SrMgPd5P2 (space group #123) | DFT-r2SCAN | maximum ρλ over the transport axes: 28.4 ×10⁻¹⁶ Ω m²
Sr4Rh2CuZn (space group #187) | r2SCAN+rVV10 | maximum ρλ over the transport axes: 38.6 ×10⁻¹⁶ Ω m²
HfTe (space group #187) | DFT-r2SCAN | maximum ρλ over the transport axes: 217 ×10⁻¹⁶ Ω m²
Mo7Cr (space group #166) | DFT-r2SCAN | maximum ρλ over the transport axes: 16.6 ×10⁻¹⁶ Ω m²
Au2ZnSb (space group #12) | DFT-r2SCAN | maximum ρλ over the transport axes: 12.3 ×10⁻¹⁶ Ω m²
Ca3Y3MgSe8 (space group #166) | r2SCAN+rVV10 | maximum ρλ over the transport axes: 44.8 ×10⁻¹⁶ Ω m²
CuGa2Se4 (space group #121) | DFT-r2SCAN | maximum ρλ over the transport axes: 42.3 ×10⁻¹⁶ Ω m²
Sc3SnN (space group Cmmm) | DFT-r2SCAN | maximum ρλ over the transport axes: 31.9 ×10⁻¹⁶ Ω m²
Hf2ZrNiRh2Al3 (space group #38) | DFT-r2SCAN | maximum ρλ over the transport axes: 47.2 ×10⁻¹⁶ Ω m²
CoAg3Zn4 (space group #123) | DFT-r2SCAN | maximum ρλ over the transport axes: 24.1 ×10⁻¹⁶ Ω m²
ScAg6Zn5 (space group #65) | DFT-r2SCAN | maximum ρλ over the transport axes: 17.7 ×10⁻¹⁶ Ω m²
NiPt2F11 (space group #72) | r2SCAN+U+rVV10 | maximum ρλ over the transport axes: 93.0 ×10⁻¹⁶ Ω m² | transport spin polarization P_t: -99 %
TiCrAs (space group Pnma) | DFT-r2SCAN | maximum ρλ over the transport axes: 70.0 ×10⁻¹⁶ Ω m²
Zr2PtGe (space group #11) | DFT-r2SCAN | maximum ρλ over the transport axes: 22.8 ×10⁻¹⁶ Ω m²
ReBr5 (space group P-1) | r2SCAN+rVV10 | maximum ρλ over the transport axes: 117 ×10⁻¹⁶ Ω m² | transport spin polarization P_t: 100 %
Cu4Zn5 (space group I4/mmm) | DFT-r2SCAN | maximum ρλ over the transport axes: 8.48 ×10⁻¹⁶ Ω m²
PbTi4S8 (space group #166) | DFT-r2SCAN | maximum ρλ over the transport axes: 469 ×10⁻¹⁶ Ω m² | transport spin polarization P_t: 19 %
Ag5Au6Ge (space group #71) | DFT-r2SCAN | maximum ρλ over the transport axes: 14.1 ×10⁻¹⁶ Ω m²
Ta2WRh (space group #123) | DFT-r2SCAN | maximum ρλ over the transport axes: 10.4 ×10⁻¹⁶ Ω m²
VW6Mo (space group #65) | DFT-r2SCAN | maximum ρλ over the transport axes: 9.99 ×10⁻¹⁶ Ω m²
Ti (space group #63) | DFT-r2SCAN | maximum ρλ over the transport axes: 15.9 ×10⁻¹⁶ Ω m² | transport spin polarization P_t: 21 %
Sr3Pd2Zn4 (space group #12) | DFT-r2SCAN | maximum ρλ over the transport axes: 24.3 ×10⁻¹⁶ Ω m²
La2Ni2Cu3 (space group #12) | DFT-r2SCAN | maximum ρλ over the transport axes: 30.0 ×10⁻¹⁶ Ω m²
HfNb4In (space group #65) | DFT-r2SCAN | maximum ρλ over the transport axes: 18.3 ×10⁻¹⁶ Ω m²